Formula & Method & Remark & Result \\
\hline
breakdown of CCO already adsorbed on rhodium (211) into CO* and adsorbed C & optB88-vdW//rev-vdW-DF2 & the same calculation in rev-vdW-DF2 missed its lab check & energy barrier for the surface reaction from the adsorbed initial state 0.45 eV \\
elementary step CCCHO* + * → HCO* + C2* on Mo(111) & rev-vdW-DF2 & this method missed its lab check & energy barrier for the surface reaction from the adsorbed initial state 0.36 eV \\
CHCCHCHCC(ads) → CHCCH(ads) + CHCC(ads) on IrSi(011) with Si termination, axes b < a < c & RPBE//rev-vdW-DF2 & - & energy barrier for the surface reaction from the adsorbed initial state 2.14 eV \\
AlHI$_2$_ads → AlI$_2$_ads + H_ads on aluminum-terminated Al$_3$Ta(110) & RPBE//rev-vdW-DF2 & the top lies below the separated reactants or products & energy barrier for the surface reaction from the adsorbed initial state 0.55 eV; E$_a$,app (from the gas-phase reactant) -1.17 eV \\